formula	symmetry	system	theory	mean atomic volume [A^3/atom]
IrNiGeSi	Pmc21	-1.5% uniaxial strain along [010]	PBEsol	13.7
Pb<sub>2</sub>ZrHfO<sub>6</sub>	Fm-3m	-	SevenNet-0 (machine-learned potential)	14.6
Co<sub>3</sub>NiSi<sub>8</sub>	C2/m	(100) in-plane biaxial strain of -1.5%	PBE	12.7
In<sub>3</sub>Sb	Pmm2	-	r2SCAN	27.7